First-principles data

- cubic AlNi (space group Pm-3m), in biaxial tension in (111), equal strains in the plane, free along its normal: r²SCAN (remark: past the first instability in r2SCAN) shortest interatomic distance d(Al–Al) at the highest stress for pairs that were neighbours before straining 3.18 angstrom, d_max(Al–Al) at peak stress over the neighbour pairs of the undeformed lattice 3.18 angstrom
- amorphous InGaZnO4 of low density (5.53 g/cm³), Ga atom (bonded to 4 O at 1.82 to 1.86 Å), defect-free, quenched sample 1: r²SCAN (remark: such values missed their lab check; a learned potential made the glass) ⁷¹Ga quadrupolar coupling constant C_Q 12.1 MHz, quadrupolar asymmetry parameter ηQ 0.28
- SiMe3Cl adsorbed on bare Ti(0001), coverage 0.84 per nm², reacted: split into SiC3H7 (on Ti), 2 × H (on Ti) and Cl (on Ti), 1 Si-Cl and 2 C-H bonds opened: rev-vdW-DF2 (remark: the same calculation in r2SCAN+rVV10 missed its lab check; the program warned about an electronic state; other products may be lower) energy of reactive adsorption from the gas phase, negative for exothermic adsorption -5.39 eV
- gas-phase dissociation Sn(iPr) → Sn + iPr: r2SCAN-D4//ωB97X-D3(BJ) (remark: not checked against measurements; an atom's spin-orbit lowering may be too small) BDE at 0 K 1.67 eV
- amorphous In-Ga oxide (In:Ga = 1:2), Ga atom (bonded to 5 O; to 4 O without the defect; 3.50 Å from the defect) at an O vacancy (charge 0; the missing O was bonded to 2 In and 2 Ga; nearest metals Ga at 1.8 Å, In at 1.8 Å, Ga at 2.2 Å, In at 2.8 Å and Ga at 3.5 Å): LAK on r2SCAN geometries (remark: such values missed their lab check; a learned potential made the glass; includes a lasting rearrangement of the glass) ⁷¹Ga quadrupolar coupling constant C_Q -19.1 MHz
- In-Ga-Zn oxide (amorphous, 1:3:6 metal atomic ratio), O atom (bonded to 1 Ga and 2 Zn at 1.83 to 1.92 Å), defect-free, quenched sample 1: LAK on r2SCAN geometries (remark: such values missed their lab check; a learned potential made the glass) ¹⁷O quadrupolar coupling constant C_Q 4.09 MHz
- single Mo adatom on the Ru(0001) surface alloy with 25 at.% Ti in the outermost layer: r2SCAN+rVV10 (remark: the added element's arrangement is assumed) distance to the closest Ru atom at the energetically most favorable site 2.34 angstrom, adatom height at the lowest-energy site, relative to the outermost atom of the clean surface 1.60 angstrom, QTAIM (Bader) charge at the minimum-energy site 0.38 e, abs(μ_spin) on the adatom (Hirshfeld, lowest site) 0.00 μB
- tetragonal Al2Cu (space group I4/mcm), randomly distributed Al vacancies, 2.9 per 100 lattice sites, or 4% of the Al sites, atoms at rest, averaged over directions: r2SCAN + Kubo-Greenwood on PBEsol geometries (remark: not checked against measurements) ρ0 14.0 uOhm cm, concentration-normalised residual resistivity of the defects 4.9 μΩ cm per % of sites